[r2SCAN+rVV10] La6Sb3AsS2 (C2/m): Fermi-level DOS projected onto S 3p orbitals (per eV per S atom) = 0.045
[r²SCAN] magnesium nitride (P63/mmc): convex hull distance ΔE_hull = 67 meV atom⁻¹, cohesive energy of the solid = 3.80 eV atom⁻¹, mass per unit volume = 2.68 g/cm^3; vs lab value: Mg3N2 (Ia-3): cohesive energy = 442.96 kcal/mol (enthalpy of atomisation at 298.15 K); Mg3N2 (Mn2O3 type, Ia-3): density = 2.712 g/cm³
[HSE06] Rb2AgCdF6 (I4/mmm): largest absolute integrated magnetization in any Ag atomic sphere = 0.62 μB
[r2SCAN+rVV10] K3NaNp3Se8 (R-3m): occupied Se 4p band center relative to the valence band maximum = -1.81 eV
[r2SCAN + spin-orbit coupling] RbAuSiH6 (P1): bandgap (r2SCAN, SOC included) = 4.14 eV
[r²SCAN] TlMnAs3S6 (P31c): distance between the nearest arsenic and sulfur atoms = 2.23 Å, distance between the nearest manganese and sulfur atoms = 2.60 Å, distance between the nearest thallium and sulfur atoms = 3.20 Å
[r²SCAN] Pt8Zn2Ge (C2/m): calculated E_g (with SOC) = 0.00 eV
[r²SCAN] La3Pt2Ga3 (P-62m): magnitude of the Ga quadrupole coupling constant = 19.8 MHz, maximum gallium nuclear quadrupole resonance (NQR) frequency = 9.96 MHz
[r2SCAN+rVV10] SnBi (Imm2): average Bader charge of Sn = 0.11 e, average Bader charge of Bi = -0.11 e
[r²SCAN] Pd2Pt3Zn3 (Immm): ⟨V_Bader⟩(Pd) = 15.0 Å^3, ⟨V_Bader⟩(Pt) = 18.1 Å^3, ⟨V_Bader⟩(Zn) = 10.4 Å^3
[r²SCAN] WCr2Ga (P4/mmm): optical dielectric constant (real part, 633 nm) = 23, ε″(633 nm) = 24
[r²SCAN] Zr6ZnIn (Pm-3): D(E_F) = 0.38 per eV per atom
[r2SCAN+rVV10] C10H14AuF3N5O2P (P-1): average Bader charge of F = -0.68 e
[r²SCAN] RhAg2Ga8 (C2/m): distance between the nearest rhodium and gallium atoms = 2.47 Å, nearest-neighbour Ga–Ga distance = 2.53 Å, distance between the nearest silver and gallium atoms = 2.62 Å
[r2SCAN+U] ScVF7 (Cmcm): convex hull distance ΔE_hull = 0.0 meV atom⁻¹, mass per unit volume = 3.32 g/cm^3
[r²SCAN] PaPt3 (P63/mmc): ε_2^inter(0.5 eV) = 12, ε_2^inter(0.75 eV) = 15, ε_2^inter(1 eV) = 15, ε_2^inter(1.25 eV) = 22, ε_2^inter(1.5 eV) = 27, ε_2^inter(2 eV) = 19